DFT results

According to PBEsol+SOC, MoVS₃Se in P3m1, No. 156 has a net moment of 0.1 μB/atom.
According to DFT-PBEsol, Ag₂CdVTe₄ in I4̄2m, No. 121 (-1.5% uniaxial deformation along [001], cell otherwise fixed) has a net moment of 0.1 μB/atom.
At the PBEsol+SOC level, ZrFe₅O₃ in P31m, No. 157 (fixed ZrTi₅O₃ cell) shows a net moment of 1.6 μB/atom.
According to AM05, YMn₂GeSi in I4mm, No. 107 has a net moment of 0.7 μB/atom.
At the DFT (LDA) level, VAl₂F₄ in I4/mmm, No. 139 (fixed VTl₂F₄ cell) shows a net moment of 0.3 μB/atom.
According to PBEsol+SOC, Fe₂Rh in Fd3̄m, No. 227 has a net moment of 1.4 μB/atom.
According to AM05, V₃Zn in Pm3̄n, No. 223 (fixed V₃Au cell) has a net moment of 0.3 μB/atom.
According to DFT (LDA), NiAg₃ in C2/m, No. 12 has a net moment of 0.0 μB/atom.